At the DFT (r2SCAN) level, ErRh3B2 (space group P6/mmm) shows a real part of the dielectric function at 633 nm of -1.9 and an imaginary permittivity ε″ at 633 nm of 16.
At the r2SCAN+U+rVV10 level, Rb3VCl6 (space group C2/c) shows an electron density-of-states effective mass of 6.3 m0, a Nc at 300 K of 4e+20 cm⁻³, an E(next same-spin CB) − E(lowest CB) of 0.00 eV, an energy of the opposite-spin conduction band minimum above the CBM of 1.22 eV, an effective mass of a hole (m*h) of 26 m0 and a density-of-states mass md* for holes of 8.3 m0.
According to r2SCAN+U, Cs2NpO2Br4 (space group C2/m) has an EFG tensor eigenvalue Vzz for Cs of -2.71 ×10²¹ V/m², a ηQ(Cs) of 0.91, a Cs quadrupolar coupling magnitude of 0.225 MHz, a highest zero-field quadrupole resonance frequency of the Cs nuclei of 0.044 MHz, an EFG tensor eigenvalue Vzz for O of 2.03 ×10²¹ V/m² and a ηQ(O) of 0.15.
At the DFT (r2SCAN) level, Cu2Se (space group P43212) shows an EFG tensor eigenvalue Vzz for Cu of 4.57 ×10²¹ V/m², a ηQ(Cu) of 0.47, a Cu quadrupolar coupling magnitude of 24.3 MHz, a highest zero-field quadrupole resonance frequency of the Cu nuclei of 12.6 MHz, an EFG tensor eigenvalue Vzz for Se of -15.6 ×10²¹ V/m² and a ηQ(Se) of 0.23.
According to r2SCAN+rVV10 shifted to the HSE06 gap, SrAu2Te2 (space group I41/amd) has a RI (long-wavelength limit) of 2.72, an electronic dielectric constant of 7.40, a n at 589 nm of 3.03, a static electronic birefringence of 0.236, a Δn(589 nm) of 0.353 and an energy at which direct absorption first reaches 1 per micrometre of 2.03 eV.
According to DFT (r2SCAN), VFe6Sn (space group P4/mmm) has an average Bader volume of V of 10.4 Å³, an average Bader volume of Fe of 12.6 Å³ and an average Bader volume of Sn of 17.4 Å³.
According to DFT (r2SCAN), Sm3ReO8 (space group P21/c) has a minimum rhenium–oxygen bond distance d_min of 1.80 Å and a minimum samarium–oxygen bond distance d_min of 2.23 Å.
At the r2SCAN+rVV10 level, K2ScUTe4 (space group P2/m) shows a K 3p orbital occupancy per atom of 6.0, an occupied K 3p band centre relative to the VBM of -15.08 eV, a Sc 3d orbital occupancy per atom of 1.6, an occupied Sc 3d band centre relative to the VBM of -3.00 eV, a U 6d orbital occupancy per atom of 2.1 and a U 5f orbital occupancy per atom of 3.2.